Simulation summary

At the rev-vdW-DF2 level, TaH3Cp2 adsorbed on Si-terminated TaSi2(10-12) shows a smallest bond length between H of the adsorbate and Si of the surface of 1.78 angstrom, a smallest bond length between H of the adsorbate and Ta of the surface of 1.99 angstrom, a longest Ta-C bond length in the adsorbate of 2.41 angstrom, a longest carbon-carbon bond length in the adsorbate of 1.43 angstrom and a longest Ta-H bond length in the adsorbate of 1.90 angstrom.
According to r²SCAN+rVV10, SiH4 adsorbed on bare β-Si3N4(0001) (coverage 0.67 per nm², intact) (remark: the surface is metastable, as it has a lower form; at best metastable, as a reacted form is lower in r2SCAN+rVV10) has a shortest H_ads–Si_surf bond distance of 1.64 angstrom and a maximum adsorption-induced Si–H bond length change of 0.095 angstrom.
At the r²SCAN+rVV10 level, atomic H adsorbed on Si(110), with one H on each top Si atom (coverage of 0.80 nm⁻²) (remark: at best metastable, as a reacted form is lower in r2SCAN+rVV10; a bond of the surface opens) shows a shortest H_ads–Si_surf bond distance of 1.50 angstrom.
At the r²SCAN+rVV10 level, SiHMe3 adsorbed on bare Si0.5Ge0.5(100), with buckled dimers (p(2×2)) (coverage 0.82 per nm², intact) (remark: one random arrangement of the alloy) shows a shortest H_ads–Si_surf bond distance of 1.70 angstrom, a maximum adsorption-induced Si–H bond length change of 0.087 angstrom and a maximum adsorption-induced Si–C bond length change of -0.020 angstrom.
According to rev-vdW-DF2, incoming H atom adsorbed on Rh(211) with 20.6 Si per nm² already on the surface (slab cell with a surface area of 1.07 nm²) (remark: the surface itself rearranges; the layer rearranges into a lower form than its reference) has a smallest bond length between H of the adsorbate and Si of the surface of 1.51 angstrom.
At the rev-vdW-DF2 level, NbH3Cp2 adsorbed on Si-terminated NbSi2(10-12) precovered with 4.9 I per nm² (slab cell with a surface area of 2.05 nm²) (remark: the surface itself rearranges) shows a smallest bond length between H of the adsorbate and Si of the surface of 1.73 angstrom, a longest Nb-C bond length in the adsorbate of 2.41 angstrom, a longest carbon-carbon bond length in the adsorbate of 1.43 angstrom and a longest Nb-H bond length in the adsorbate of 1.95 angstrom.
According to rev-vdW-DF2, atomic H adsorbed on Si-terminated C54-TiSi2(111) precovered with 7.3 Cl per nm² (slab cell with a surface area of 1.36 nm²) (remark: the surface itself rearranges; the layer has a lower arrangement that the search missed; may include a further rebuilding of the surface) has a smallest bond length between H of the adsorbate and Si of the surface of 1.62 angstrom and a smallest bond length between H of the adsorbate and Ti of the surface of 1.89 angstrom.
At the r²SCAN+rVV10 level, SiH4 adsorbed on a clean 4H-SiC (11-20) slab (not dissociated, surface concentration 0.93E14 cm-2) (remark: at best metastable, as a reacted form is lower in r2SCAN+rVV10) shows a shortest H_ads–Si_surf bond distance of 1.77 angstrom and a maximum adsorption-induced Si–H bond length change of 0.056 angstrom.
According to RPBE, atomic H adsorbed on bare NiSi(010), in the setting Pnma, whose b is the shortest axis (coverage of 0.89 nm⁻²) (remark: the thin slab distorts; the surface is metastable, as it has a lower form) has a shortest H_ads–Si_surf bond distance of 1.51 angstrom.
At the rev-vdW-DF2 level, H* on Si-terminated tetragonal MoSi2(112) with additional Si preadsorbed at a coverage of 7.3 nm⁻² (slab cell with a surface area of 1.24 nm²) (remark: the surface itself rearranges; the layer rearranges into a lower form than its reference; the search may have missed a lower arrangement of the layer) shows a smallest bond length between H of the adsorbate and Si of the surface of 1.51 angstrom.